First-principles data

| Compound | Case | Method | Remark | Result |
|---|---|---|---|---|
| Si(110), with one H on each top Si atom | reaction SnCl4 → SnCl3* + Cl* (opening one of the surface's Si-Si bonds), 1.25 nm² cell | rev-vdW-DF2//r2SCAN+rVV10 | r2SCAN+rVV10 missed its lab check on barriers; a lower path may exist | activation barrier (from the adsorbed state) 2.00 eV; transition-state energy (relative to the separated reactants) 1.66 eV |
| OH-terminated amorphous SiO2 (4.1 OH nm⁻²) | reaction C3H9Si* + NH3 → C3H11NSi + H* at a full inhibitor layer of (dimethylamino)trimethylsilane (bound by SiMe3(NMe2) + H* → SiC3H9* + C2H7N; 2.8 per nm²), 1.45 nm² cell | r2SCAN+rVV10 | this method missed its lab check on layers' densities and losses; one patch of a glass that a learned potential made; the slab has a lower form | activation barrier (from the adsorbed state) 1.24 eV; transition-state energy (relative to the separated reactants) 0.87 eV; reaction energy (from the separated reactants to the adsorbed products) 0.21 eV; reaction energy (from the separated reactants to the separated products) 1.03 eV; desorption energy of the gaseous product 0.82 eV |
| (2×1) phase of Cl-covered Si(001) | reaction GeCl2(g) + Cl* → GeCl3* (insertion in a surface bond) at a surface Ge atom next to Ge, 2.36 nm² cell | ωB97M-V//r2SCAN+rVV10 with a CCSD(T) cluster correction | not checked against measurements | activation barrier (from the adsorbed state) 0.80 eV; transition-state energy (relative to the separated reactants) 0.43 eV; reverse barrier 1.20 eV; overall barrier (largest rise from any state to a later one) 0.80 eV |